Calculated properties

Calculations on the reaction F* + HfCl4 → Cl* + HfFCl3 at a full inhibitor layer of aniline (bound by aniline → aniline*; 3.3 per nm²), less one molecule per cell, on amorphous HfO2 surface with 6.7 F atoms per nm² (1.19 nm² supercell, gas pressure 10 Pa) with transition-state theory on HSE06-D3(BJ)//r2SCAN+rVV10 (remark: not checked against measurements; one patch of a glass that a learned potential made; the slab has a lower form; with estimated vibrations) yield an Arrhenius activation energy Ea with the adsorbed state as initial state, T = 250 °C of 0.07 eV, a log k (base 10, k in s⁻¹) for the surface reaction from the adsorbed state at 250 °C of 12.5, a log kb (base 10, backward reaction, s⁻¹) at 250 °C of 3.9, an Arrhenius activation energy for desorption of the gaseous product at 250 °C of 2.27 eV, a log10 k in s⁻¹ for the product desorption step at 250 °C of -3.7 and a log10 of the reaction probability at 250 °C of 0.0. Calculations on the reaction [C4H9S]* + MoO2(acac)2 → acac* + [C4H9S]MoO2(acac) (MoO2(acac)2 = bis(acetylacetonato)dioxomolybdenum) at a full inhibitor layer of butanethiol (bound by BuSH → C4H9S* + ½ H2; 5.6 per nm²) on bare (100) face of TiN (slab cell with a surface area of 1.78 nm²) with optB88-vdW//r2SCAN+rVV10 (remark: not checked against measurements; from a constrained structure, not a true saddle; its electronic state is in doubt; the reference layer relaxed to a lower form) yield an ETS relative to the separated reactants of 6.04 eV and a reaction barrier from the adsorbed state of 6.87 eV.